Calculated properties

DFT-PBEsol run on Mo1 Ru2 [P6_3/mmc] finished: volume = 14.0 Å³/atom
DFT-PBEsol run on Mo2Ga [I4/mmm] finished: resistivity times mean free path, ρλ (mean over directions) = 9.384 10⁻¹⁶ Ω m², resistivity times mean free path, ρλ (in the basal plane) = 9.970 10⁻¹⁶ Ω m², resistivity times mean free path, ρλ (along c) = 8.396 10⁻¹⁶ Ω m², Poisson's ratio (Hill average) = 0.310, longitudinal speed of sound in a polycrystal = 5.953 km/s, transverse speed of sound in a polycrystal = 3.125 km/s